La3AgSnSe7 in P63, I substituting for Se (site 2 of 3), 1 in 14 / GGA-PBEsol / lattice constant a 10.77 Å / lattice constant c 6.294 Å / mean distance from the doped site to its nearest neighbour 3.039 Å / change in volume per atom 1.619 %
Pd5AgSi in P4/mmm, cadmium replacing silver (CdAg), 1 of 4 replaced / r²SCAN / lattice constant a 3.959 Å / lattice constant c 6.901 Å / mean distance from the doped site to its 12 nearest neighbours 2.841 Å / change in volume per atom 0.394 %
Zr10FeSb5 in C2, Sc substituting for Zr (6-fold site), 1 in 20 / GGA-PBEsol / lattice constant a 12.33 Å / lattice constant b 11.05 Å / lattice constant c 5.455 Å / mean distance from the doped site to its 6 nearest neighbours 2.840 Å / change in volume per atom -0.114 %
TaPd2 in Immm, sodium replacing tantalum (NaTa), 1 of 9 replaced / r²SCAN / lattice constant a 2.933 Å / lattice constant b 3.763 Å / lattice constant c 8.495 Å / mean distance from the doped site to its 12 nearest neighbours 2.826 Å / change in volume per atom 0.597 %
Fe2IrCo2NiGa2 in P-4m2, palladium replacing nickel (PdNi), 1 of 4 replaced / GGA-PBEsol / lattice constant a 4.099 Å / lattice constant c 5.740 Å / mean distance from the doped site to its 12 nearest neighbours 2.652 Å / change in volume per atom 1.570 %
YAlGe in I4/mmm / r²SCAN / lattice constant a 4.115 Å / lattice constant c 14.38 Å
CuBiSe2 in Pnma, As substituting for Se (4-fold site), 1 in 16 / r²SCAN / lattice constant a 6.550 Å / lattice constant b 4.104 Å / lattice constant c 14.98 Å / mean distance from the doped site to its 2 nearest neighbours 2.357 Å / change in volume per atom 0.145 %
Ti6N in C2/m, tungsten replacing titanium (WTi), 1 of 24 replaced / r²SCAN / lattice constant a 5.108 Å / lattice constant b 8.837 Å / lattice constant c 4.743 Å / mean distance from the doped site to its nearest neighbour 2.079 Å / change in volume per atom -0.596 %
RaSrBr4 in R-3m / r²SCAN / lattice constant a 5.433 Å / lattice constant c 26.38 Å
Mn2CrGeN in I4/mcm / GGA-PBEsol (remark: doubtful) / lattice constant a 5.173 Å / lattice constant c 7.880 Å / density 7.828 g/cm³ / mean distance to the nearest neighbour 2.006 Å / shortest distance between two atoms 1.891 Å
Pd5Au4Bi in P4/mmm / r²SCAN / lattice constant a 3.388 Å / lattice constant c 14.91 Å / density 14.83 g/cm³ / mean distance to the nearest neighbour 2.809 Å / shortest distance between two atoms 2.783 Å
scheelite-type yttrium orthovanadate, tin replacing yttrium (Sn_Y), 1 of 4 replaced / r²SCAN / lattice constant a 5.000 Å / lattice constant c 11.14 Å / mean distance from the doped site to its 8 nearest neighbours 2.309 Å / change in volume per atom -1.599 %